At the WC level, monoclinic CaAuMgZnGa (C2) (remark: doubtful: it includes the strain energy of another functional's geometry) shows an energy of mixing from CaAuZn2Ga and CaAuMg2Ga in the I4mm structure of -15.26 meV/atom.